[r2SCAN+rVV10] rocksalt lead(II) selenide (Fm-3m), Pb-site Ga, 1/16 substitution (remark: doubtful: it includes the strain energy of another functional's geometry): substitution energy = 1.28 eV
[GGA-PBE] TaMoCo4 (F-43m), Co-site Ru, 1/16 substitution (remark: doubtful: it includes the strain energy of another functional's geometry): substitution energy = 0.23 eV